First-principles data

HSE predicts that pyrite-type CdS2 (carriers: holes) has a hole mass in HSE06, in the lightest direction of 0.55 mₑ, a hole mass in HSE06, in the heaviest direction of 0.55 mₑ, an assured density-of-states mass of the holes in HSE06 of 1.45 mₑ, a complexity factor of the holes in HSE06 of 4.3, an assured complexity factor of the holes in HSE06 of 4.3 and a least vertical distance from the holes' band to the next, near its edge, in HSE06 of 0.00 eV.
r2SCAN+rVV10 predicts that Bi2HgAc in P4/nmm has a shear modulus of 18 GPa and a Young's modulus of 47 GPa.
r²SCAN predicts that La2PbTe4 in I-42d has a volume of 33.4 Å³ per atom.
r2SCAN+rVV10 gives COF2 in P-421m a volume of 13.7 Å³ per atom.